Simulation summary

When a (100)-oriented surface of Lu$_{3}$S$_{4}$ in Cmmm, no. 65 is calculated with r²SCAN, the E$_{surf}$ is 0.7 J m-2.
When a (10$\bar{1}$0)-oriented surface of Au$_{5}$Tl$_{3}$S$_{4}$ in R$\bar{3}$m, no. 166 is calculated with r²SCAN (remark: perhaps lowered by a distortion), the E$_{surf}$ is 0.2 J m-2.
We ran r²SCAN on a (010)-oriented surface of TaTiLuO$_{6}$ in Pnc2, no. 30 and found that its E$_{surf}$ is 1.7 J m-2.
We ran r2SCAN+rVV10 on a (0001)-oriented surface of NiTiSb in P6$_{3}$mc, no. 186 (no spin) and found that its E$_{surf}$ is 1.5 J m-2.
We ran r2SCAN+rVV10 on a (0001)-oriented surface of MoNaK$_{2}$O$_{3}$F$_{3}$ in R3, no. 146 and found that its E$_{surf}$ is 0.6 J m-2.
We ran r²SCAN on a (311)-oriented surface of spinel Y$_{2}$CaS$_{4}$ and found that its E$_{surf}$ is 0.8 J m-2.
When a (311)-oriented surface of GeMo$_{4}$Se$_{8}$ in F$\bar{4}$3m, no. 216 is calculated with r2SCAN+rVV10, the E$_{surf}$ is 0.8 J m-2.
When a (211)-oriented surface of TbRb$_{3}$F$_{6}$ in I4/mmm, no. 139 is calculated with r²SCAN (remark: perhaps lowered by a distortion), the E$_{surf}$ is 0.1 J m-2.
We ran r²SCAN on the (0001) surface of Li5BaYCdBi2Sb2 in P3m1 (remark: may be polar) and found that its E$_{surf}$ is 0.5 J m-2.
When a (110)-oriented surface of Cs$_{2}$Hf$_{2}$Ge$_{3}$Ta$_{2}$O$_{16}$ in Cmm2, no. 35 is calculated with r²SCAN (remark: may be polar), the E$_{surf}$ is 0.7 J m-2.
We ran r2SCAN+rVV10 on the (010) surface of Re2SeS3 in P-1 and found that its E$_{surf}$ is 0.8 J m-2.
We ran r²SCAN on a (10$\bar{1}$)-oriented surface of Al$_{5}$Cu$_{4}$Ni in C2/m, no. 12 (no spin) and found that its E$_{surf}$ is 1.6 J m-2.
We ran r²SCAN on a (0001)-oriented surface of Zn$_{3}$CdMg$_{2}$Sr$_{3}$Sb$_{6}$ in P31m, no. 157 and found that its E$_{surf}$ is 0.4 J m-2.
When a (10$\bar{1}$)-oriented surface of Ge$_{3}$P$_{5}$ in Cm, no. 8 is calculated with r²SCAN (remark: may be polar), the E$_{surf}$ is 0.2 J m-2.
We ran r²SCAN on a (10$\bar{1}$)-oriented surface of ReTi$_{2}$Zr$_{6}$ in C2/m, no. 12 and found that its E$_{surf}$ is 1.8 J m-2.
We ran r²SCAN on the (001) surface of HgZnGeS4 in I-4 (another cut) (remark: may be polar) and found that its E$_{surf}$ is 1.0 J m-2.